Within PET-MAD-S 1.6+D3(BJ) (machine-learned potential), Be2LuN2Cl (P-6m2, #187) is found to have an average volume per atom of 11 Å³ per atom.